- rhombohedral GaBAs2 (space group R3m, #160), (11-20) surface, thickness t = 7.5 Å: DFT (PBE) average distance from each atom to its closest neighbor 2.167 Å, film thickness t from the outermost nuclear positions 6.649 Å, minimum interatomic distance 2.053 Å
- zirconium disilicide, thin (110)-oriented layer, approximately 7 Å thick, with Ti on the outermost Zr sites: DFT (PBEsol) average distance from each atom to its closest neighbor 2.485 Å, out-of-plane distance between the outermost atoms 5.671 Å, nearest-neighbor distance between a substituted site and the rest of the film 2.492 Å
- monoclinic Ni3Sn2Sb2 (space group C2/m, #12), (001) surface, thickness t = 5.2 Å: DFT (PBE) average distance from each atom to its closest neighbor 2.597 Å, film thickness t from the outermost nuclear positions 3.493 Å, minimum interatomic distance 2.584 Å
- trigonal InAlAsP (space group P3m1, #156), (11-20) surface, thickness t = 8.2 Å: DFT (r2SCAN) average distance from each atom to its closest neighbor 2.409 Å, film thickness t from the outermost nuclear positions 6.624 Å, minimum interatomic distance 2.302 Å